First-principles data

* Fr2PtBi2 [Cmcm, no. 63]: r2SCAN+rVV10 avg. Bader vol. (Fr) 45.0 Å3, avg. Bader vol. (Pt) 28.2 Å3, avg. Bader vol. (Bi) 45.0 Å3
* Sc2Mn12P7 [P-6, no. 174]: r2SCAN avg. Bader vol. (Sc) 10.5 Å3, avg. Bader vol. (Mn) 11.0 Å3, avg. Bader vol. (P) 17.4 Å3